* monoclinic In₃YLa₂Se₆ (space group C2/m, #12): SCAN (remark: doubtful: it includes the strain energy of another functional's geometry) heat of formation -1.50 eV/atom
* orthorhombic GaInPAs (space group Pmn2₁, #31): PBEsol heat of formation -0.26 eV/atom
* cubic InCaCl₆ (space group Fm-3m, #225): r2SCAN heat of formation -1.47 eV/atom
* trigonal TlAu₆La₂ (space group P-3m1, #164): vdW-DF3-opt2 heat of formation -0.57 eV/atom
* monoclinic Ta₄Se₃S₅ (space group Cm, #8), Cm configuration, 50% heteroatomic pairs: rVV10 heat of formation -0.97 eV/atom
* rhombohedral Re₄V₃ (space group R-3, #148): PBEsol heat of formation -0.28 eV/atom
* tetragonal Mg₅Ca₂Si₃ (space group P4mm, #99): PBEsol heat of formation -0.26 eV/atom
* orthorhombic HgAg₂Yb₃Ge₃ (space group Imm2, #44): HSE06 (remark: doubtful: it includes the strain energy of another functional's geometry) heat of formation -0.43 eV/atom
* monoclinic TaBiPb₂O₆ (space group C2/m, #12): SCAN heat of formation -1.90 eV/atom
* tetragonal CaGe₄O₄ (space group I4₁/amd, #141): HSE06 (remark: doubtful: two programs disagree under PBEsol) heat of formation -0.74 eV/atom
* monoclinic SnHgAg₂Se₃Te (space group Cm, #8): N12 heat of formation -0.18 eV/atom
* orthorhombic AlGa₃NAs₃ (space group Pmm2, #25): PBEsol heat of formation -0.29 eV/atom
* monoclinic SnSi₄C₅ (space group Cm, #8): PET-OMat-S (machine-learned potential) heat of formation -0.01 eV/atom
* orthorhombic Ir₄MnV₃ (space group Cmmm, #65): PBEsol heat of formation -0.46 eV/atom
* cubic Rh₂TaMg (space group Fm-3m, #225): PBEsol heat of formation -0.53 eV/atom
* Sr2Ca2Sb2S (space group I4/mmm): PET-OMAD-S (machine-learned potential) heat of formation -1.37 eV/atom